Simulation summary

## MoCl$_{5}$ on clean Rh(111), undissociated, 1.01 molecules/nm²
vdW-DF2 results
remark: the clean slab may have lower forms
shortest bond from adsorbate Mo to surface Rh: 2.48 angstrom